Simulation summary

crystal	space group	case	theory	remark	result	expt.
infinite-layer CuCaO2	-	uniaxial strain ε = -0.75% along [110]	r2SCAN	-	a 3.823 Å; unit-cell parameter c 3.167 Å; ρ_calc 4.865 g/cc; average nearest-neighbor distance 2.054 Å; minimum distance from O to its nearest neighbors 1.912 Å; largest O–ligand distance in the first coordination shell 1.912 Å	unstrained CuCaO2 (tetragonal, P4/mmm): a = 3.85, c = 3.16 Å
MgNiCo2N	P4/mmm, tetragonal	-	HSE06	doubtful: the cell isn't fully relaxed	net magnetic moment μ 0.6 μB per atom	-